DFT results

Crystal	Space group	Case	Functional	Remark	Result
Hf2VIn	P4/mmm	-	DFT (LDA)	-	density of states within about 0.2 eV of the Fermi level 1.089 states/eV per atom; mean Fermi velocity 2.778 10⁵ m/s
rhombohedral Hf₂Nb₂WC₅	R3m	(0001) in-plane biaxial strain of +0.8%	TM	-	density of states within about 0.2 eV of the Fermi level 0.272 states/eV per atom
tetragonal TiRh₄Al₅	P4/mmm	-	hybrid DFT (HSE06)	-	density of states within about 0.2 eV of the Fermi level 0.219 states/eV per atom
Rh8FeCo	Cmmm	-	DFT (r2SCAN)	-	density of states within about 0.2 eV of the Fermi level 1.070 states/eV per atom; spin polarisation near the Fermi level -7.44 %; largest spin moment on one atom 3.243 μB
cubic Ca₂HfMoO₆	Fm3̄m	-	DFT-PBEsol	-	density of states within about 0.2 eV of the Fermi level 0.402 states/eV per atom
rhombohedral HfNb₃Mo₃Al	R3	-	OFR2	doubtful: the average over energy may be far from the value at the Fermi level itself, and can even change the other way	density of states within about 0.2 eV of the Fermi level 0.646 states/eV per atom
CdI2-type HfTe₂	-	-	DFT (LDA)	-	density of states within about 0.2 eV of the Fermi level 0.285 states/eV per atom; mean Fermi velocity 4.241 10⁵ m/s
trigonal NbV₅	P3̄m1	-2% strain applied along the [0001] axis	HLE17	-	density of states within about 0.2 eV of the Fermi level 1.834 states/eV per atom